DFT results

r²SCAN+rVV10 predicts that the reaction N-H* + GeMe4 → N-GeMe3* + CH4 (first ligand exchange) on β-Si3N4(0001) (NH2: 6.0/nm², NH: 6.0/nm²) (cell area 1.50 nm²) has a saddle-point distance R(H···C) of the bond formed in the reaction of 1.75 Å, a saddle-point distance R(Ge···N) of the bond formed in the reaction of 2.03 Å, a saddle-point distance R(N···H) of the bond broken in the reaction of 1.10 Å, a saddle-point distance R(Ge···C) of the bond broken in the reaction of 2.57 Å and a lower bound on the imaginary frequency of the transition state of 342 cm⁻¹.